First-principles data

- Al2CLu6O (P4/mmm, #123), 1:1 superlattice: r2SCAN DOS near EF (about ±0.4 eV) 0.450 states/eV per atom